Calculated properties

Calculations on a Si atom (in C3H9Si; bonded to 3 C, and to 2 Cu of the surface) of the adsorbed product of the step SiMe3(NMe2) → SiMe3* + NMe2* on clean Cu(100) (surface coverage 0.99 nm⁻²) with PBEsol ΔSCF on r²SCAN+rVV10 geometries (remark: not checked against measurements; the product may have lower forms) yield a core-level Si 2p3/2 binding-energy shift (relative to Si bonded to N and 3 C in gaseous SiMe3(NMe2), after adding the adsorbate-free surface's work function) of -1.49 eV.
Calculations on Cl-atom loss on electron ionization of gaseous VCl2 (products: VCl⁺ + Cl + 2 e⁻) with PBE0-D3(BJ)//ωB97X-D3(BJ) (remark: not checked against measurements) yield a thermochemical reaction threshold ΔE(0 K) of 12.20 eV.
Calculations on Sn_C in 4H-SiC (4H, hexagonal carbon site, +1 charge state with 1 unpaired electron, electron-phonon scattering neglected, isotropic average) with HSE06 (partly with r²SCAN force constants) + T-matrix and Boltzmann transport (remark: the same calculation in r2SCAN missed its lab check on dopants that give free carriers; the defect's scattering is probably a little low; leaves out scattering by the defect's spin or reorientation; rough, as its electronic state depends on the k-points) yield a threshold defect concentration (10% decrease in lattice thermal conductivity κ_lat, 300 K) of 8.7e+17 cm⁻³ and a threshold defect concentration (50% decrease in lattice thermal conductivity κ_lat, 300 K) of 2e+19 cm⁻³.
With r²SCAN-D4//ωB97X-D3(BJ), we obtain for gaseous Zr(MeCp)⁺ (triplet, cation of: (methylcyclopentadienyl)zirconium) (remark: the singlet is spin-contaminated, so the true gap is probably about twice this) an electronic energy difference (singlet minus triplet) of 0.16 eV.
With detailed balance with unit sticking on r²SCAN+rVV10//rev-vdW-DF2, we obtain for the SiH3N(CH3)2 adsorbate on a Si/Ti-terminated (131) slab of C54-type TiSi2 (bulk axes a < b < c) (remark: the same calculation in rev-vdW-DF2 missed its lab check on binding energies; some starts fell apart, so it may be short-lived) a log10 of the thermal desorption rate constant k_des in s⁻¹ at 200 °C of -2.0, a log10 of the thermal desorption rate constant k_des in s⁻¹ at 300 °C of 1.6 and a log10 of the thermal desorption rate constant k_des in s⁻¹ at 400 °C of 4.0.
Calculations on a Zn atom (bonded to 6 O; 3.73 Å from the defect) at interstitial H (charge -1; as a hydroxyl; nearest metals Zn at 2.3 Å, Ga at 2.3 Å, In at 2.6 Å, Ga at 2.7 Å and Ga at 3.2 Å) in amorphous InGaZnO4 with HSE06 on r²SCAN geometries (remark: such values missed their lab check; a learned potential made the glass; it may ionize in a larger cell; metals trap two of the electrons, and in HSE06 such forms are almost never as stable as charge +1; includes a lasting rearrangement of the glass) yield a ⁶⁷Zn quadrupole coupling constant (C_Q) of -21.0 MHz.
With r²SCAN+rVV10, we obtain for polar Pca2₁ Hf0.5Zr0.5O2 with cation-site Nb and anion-site N fractions of 12.5% and 6.25% respectively (relaxed lattice parameters and positions (zero stress), one Hf14Zr14Nb4O60N4 SQS, no configurational averaging) an effective number of nearest neighbors of Nb of 6.5, an average bond length of Nb of 2.068 angstrom, an effective number of nearest neighbors of Hf of 6.8, an average bond length of Hf of 2.132 angstrom, an effective number of nearest neighbors of Zr of 6.7 and an average bond length of Zr of 2.147 angstrom.
With r²SCAN ΔSCF, we obtain for an In atom (with a share of the trapped electrons; neighbours O at 2.11, 2.17, 2.28, 2.40 and 2.44 Å; nearest metal Zn at 2.81 Å; 2.78 Å from the defect) at interstitial H (charge -1; as a hydroxyl; nearest metals Ga at 2.3 Å, Zn at 2.5 Å, In at 2.7 Å, In at 2.8 Å and Zn at 2.8 Å) in amorphous mixed oxide of indium, gallium and zinc in the atomic proportions 2:1:1 (remark: not checked against measurements; a learned potential made the glass; it may ionize in a larger cell; metals trap two of the electrons, and in HSE06 such forms are almost never as stable as charge +1; includes a lasting rearrangement of the glass; without the cell's charged background, about 0.2 eV higher per unit of positive charge) a ΔBE(In 3d) relative to the In mean in the defect-free film of -0.03 eV.